r2SCAN meta-GGA run on 3C-SiC (F-43m), Zn on Si's site, in its lowest form at each charge (remark: not checked against measurements) finished: isotropic principal value of the elastic dipole (positive if it expands the crystal) (charge -2, Fermi level at the valence band top) = 7.9 eV
DD-r2SCAN run on zincblende gallium monoarsenide, substitutional Cl impurity at the As site, most stable configuration of each charge state finished: isotropic principal value of the elastic dipole (positive if it expands the crystal) (charge +2, Fermi level at the valence band top) = 5.7 eV